PET-MAD-S 1.6 (machine-learned potential) predicts that the neutral $\mathrm{V_{Pd}}$ defect in LaPd$_2$As$_2$ [I4/mmm] (vs. pure elements, 25 atoms/cell) has a defect formation energy of 0.46 eV.